Calculated properties

| compound | symmetry | system | functional | remark | result |
|---|---|---|---|---|---|
| (100) tetragonal LaOF surface | - | half a layer of LaOF termination above LaOF, from the bulk band edges | r²SCAN | - | ionisation energy 5.3 eV |
| Sc₂W₃O₁₂ | Pbcn, no. 60 | tungsten-on-scandium antisite (WSc) | r2SCAN with HSE06 band edges | further charges may be stable | unpaired electron number in the q = +3 state 0.00; unpaired electron number in the q = +2 state 1; unpaired electron number in the q = +1 state 2; unpaired electron number in the q = 0 state 3 |
| NaBa4Sb3O12 | Im-3m | (310) surface, ending in 2 O (out of 3 O) over Ba2Sb2O2, from the bulk band edges | HSE | - | ionisation energy 6.0 eV |
| (011) Y₃Ag₂Zn₉ surface | Immm, no. 71 | Zn termination above YAgZn | r²SCAN | - | vacuum work function 3.7 eV |
| Li₂Ti₆O₁₃ | C2/m, no. 12 | titanium-site aluminum (AlTi), site multiplicity 4, Wyckoff letter i, coordinates 0.23, 0, 0.77 | r2SCAN with HSE06 band edges | further charges may be stable | ZPL position for electron capture by a center of charge 0 3.44 eV; E_rel (e⁻ capture at q = 0) 1.44 eV; mean phonon energy E_ph for capture of an electron by the 0 charge state 60 meV; lower-bound estimate of the Huang–Rhys parameter S for electron trapping in charge state 0 23.9; classical electron capture barrier ΔE_b (initial charge 0) 0.69 eV; PL band maximum ħω_max for radiative capture of a CBM electron in charge state 0 2.00 eV |
| (011) Ba₆Bi₂Te₃O₁₈ surface | Immm, no. 71 | Ba termination above O and 2 O | r²SCAN | - | surface energy per unit area 0.8 J/m² |
| monoclinic GaAlO₃ | - | oxygen interstitial (Oᵢ) | r2SCAN with HSE06 band edges | - | unpaired electron number in the q = +1 state 1; unpaired electron number in the q = 0 state 0.00; unpaired electron number in the q = -2 state 0.00 |
| Sc₅SeS₅ | C2/m, no. 12 | - | r²SCAN | - | shortest Sc–S distance 2.53 Å; shortest Sc–Se distance 2.62 Å |
| BiB3O6 | Pca21 | interstitial O | r2SCAN with HSE06 band edges | - | zero-phonon line energy E_ZPL for capture of a hole by the defect with charge -1 3.32 eV; relaxation energy E_rel (hole capture, initial charge -1) 2.63 eV |
| TlPd₂Se₃ | P3̄m1, no. 164 | neutral missing selenium atom (VSe), Se-rich chemical potentials | r²SCAN | - | unrelaxed defect formation energy 2.14 eV; ΔM_net 0.0 Bohr magnetons |
| θ-Al2O3 | C2/m | Ga on Al's site | PBE0 | at or just beyond a band edge in HSE06 | acceptor ionization energy (0/1-) 7.21 eV; charge-state transition level (0/1-) under the CBM 0.11 eV |
| (101̄1) YAlSi₂ surface | P3̄m1, no. 164 | Si termination above Al | r²SCAN | - | isotropic surface stress f (tensile positive) 0.3 N/m |
| Ge(SeO3)2 | Pa-3 | O vacancy | HSE | - | charge-state transition level (1-/2-) referenced to the VBM 4.75 eV; charge-state transition level (1-/2-) under the CBM 0.34 eV |
| YScZn2Sn2 | P63/mmc | (10-14) surface, ending in Zn over Sn | r²SCAN | - | isotropic surface stress f (tensile positive) 1.4 N/m |
| (011) Ag₂GeO₃ surface | P2₁2₁2₁, no. 19 | half a layer of Ag termination above Ag | r²SCAN | - | isotropic surface stress f (tensile positive) -0.9 N/m |
| BaCO₃ | Pmmn, no. 59 | copper at an interstitial site (Cuᵢ) | r2SCAN with HSE06 band edges | further charges may be stable | zero-phonon line energy E_ZPL for capture of a hole by the defect with charge -1 4.10 eV; relaxation energy E_rel (hole capture, initial charge -1) 1.60 eV; average phonon energy ⟨ħω⟩ for hole trapping at a defect of charge -1 72 meV; classical activation barrier to radiationless hole capture at a centre of charge -1 0.97 eV; photoluminescence peak energy for radiative recombination of a valence-band hole with the defect in charge state -1 2.50 eV; emission FWHM at 300 K for hole capture in charge state -1 0.85 eV |
| (001) SrIrO₄ surface | C2/c, no. 15 | O termination above O and SrIr | r²SCAN | - | energy of occupied surface states above the valence band maximum 0.51 eV; isotropic surface stress f (tensile positive) -1.4 N/m |
| wurtzite ZnO | P6₃mc, no. 186 | zinc-site tin (SnZn) | HSE | shallow levels aren't counted | highest thermodynamically stable charge state 2 e; minimum stable charge 1 e |
| SnS₂ | Fd3̄m, no. 227 | missing sulfur atom (VS), at the allowed chemical potentials that minimize its formation energy | r2SCAN with HSE06 band edges | - | E_form at the VBM (q = +2) -1.58 eV; E_form at the VBM (q = 0) 1.56 eV |
| eulytite (Bi₄Si₃O₁₂) | - | - | r²SCAN | - | heat of formation -2.2 eV atom⁻¹ |
| Cd₄BeS₅ | I4̄, no. 82 | beryllium-site lithium (LiBe) | r2SCAN with HSE06 band edges | - | charge-state transition level (1+/1-) referenced to the VBM 0.36 eV; charge-state transition level (1+/1-) under the CBM 2.24 eV |
| ferroelectric orthorhombic HfO₂ | - | hydrogen–titanium complex (Hᵢ–Ti_Hf) | HSE | - | metastable acceptor ionization energy (0/1-) 4.74 eV; metastable charge-state transition level (0/1-) under the CBM 1.35 eV; metastable charge-state transition level (1-/2-) referenced to the VBM 3.92 eV; metastable charge-state transition level (1-/2-) under the CBM 2.17 eV; metastable charge-state transition level (3-/4-) referenced to the VBM 6.02 eV; metastable charge-state transition level (3-/4-) under the CBM 0.06 eV |
| Mn₃Nb₆O₁₁ | P3̄m1, no. 164 | - | r2SCAN+U | - | energy above hull (E_hull) 0.0 meV/atom; volumetric mass density 6.08 g/cm^3 |
| wurtzite GaN | P63mc | Sc on Ga's site next to a vacancy of N | HSE | - | charge-state transition level (3+/2+) referenced to the VBM 0.30 eV; charge-state transition level (3+/2+) under the CBM 2.90 eV; charge-state transition level (2+/1+) referenced to the VBM 0.36 eV; charge-state transition level (2+/1+) under the CBM 2.84 eV; charge-state transition level (1+/0) referenced to the VBM 2.67 eV; donor ionization energy (1+/0) 0.53 eV |
| SrLaMgTaO6 | Pc | Ca on La's site | r2SCAN with HSE06 band edges | - | ZPL position for electron capture by a center of charge 0 4.83 eV; E_rel (e⁻ capture at q = 0) 1.41 eV; mean phonon energy E_ph for capture of an electron by the 0 charge state 51 meV; lower-bound estimate of the Huang–Rhys parameter S for electron trapping in charge state 0 27.6; classical electron capture barrier ΔE_b (initial charge 0) 2.07 eV; PL band maximum ħω_max for radiative capture of a CBM electron in charge state 0 3.42 eV |
| CrIr3 | Pm-3m | (110) surface, ending in CrIr over 2 Ir | r²SCAN | - | vacuum work function 4.4 eV |
| La2Al3Ge4 | Cmce | (001) surface, ending in half a plane of Al over Ge | r²SCAN | - | isotropic surface stress f (tensile positive) 1.5 N/m |
| Cu6As4S9 | P1 | interstitial H, in the growth that favours it most | r2SCAN with HSE06 band edges | - | formation energy with the Fermi level at midgap 1.34 eV |
| InAlBi2 | I-42d | (101) surface, ending in half a plane of Bi over In | r2SCAN+rVV10 | - | Δz of surface Bi (positive away from the slab center) -0.28 Å |
| Sb2AsSe2 | C2/m | (100) surface, ending in Se over Sb and As | r2SCAN+rVV10 | - | isotropic surface stress f (tensile positive) 0.3 N/m |
| Ta₀.₂₅Mn₀.₇₅CoGe | Pnma, no. 62 | random substitutional alloy | r²SCAN | - | heat of formation -0.2 eV atom⁻¹ |
| Y4Hf3O12 | P-1 | interstitial Y | r2SCAN with HSE06 band edges | further charges may be stable | unpaired electron number in the q = +3 state 0.00; unpaired electron number in the q = +1 state 2; unpaired electron number in the q = 0 state 1 |